formula & symmetry & case & theory & volume [Å³ per atom] \\
\hline
LaNa₂O₄Y & P2/m & - & OFR2 & 15 \\
HfO₂Se₂Zr & Pmm2 & at a pressure of 2.5 GPa & GGA-PBEsol & 19 \\